According to PBEsol ΔSCF on HSE06 geometries, a Ge atom (bonded to 3 Si at 2.43 to 2.65 Å and 1 Ge at 2.46 Å; 2.0 Å from the defect's centre; 5.8 Å into the Si0.75Ge0.25 from the interface) at a Si vacancy (charge -1; spin moment 1 μB; 4.8 Å into the Si0.75Ge0.25 from the interface) in a stack of SiO<sub>2</sub>/Si<sub>0.75</sub>Ge<sub>0.25</sub>(001) strained to Si (remark: atoms' shifts narrowly missed their lab check; one small model of the interface; the alloy is an ordered stand-in) has a screening part of the defect-induced Ge 2p core-level shift (same atom, with vs. without the defect) of -0.17 eV.